We ran r²SCAN on Sc2BiAlO6 (No. 187) and found that its volume is 12.9 Å³/atom. We ran GGA-PBEsol on Co2ZrSi6 (No. 164) and found that its volume is 14.5 Å³/atom. When Ba2LaTaO6 (No. 25) (at 2 GPa) is calculated with PET-OMat-S (machine-learned potential), the volume is 18.1 Å³/atom. We ran MACE-MPA-0 (machine-learned potential) on V6GaGe (Pm-3) and found that its volume is 13.4 Å³/atom.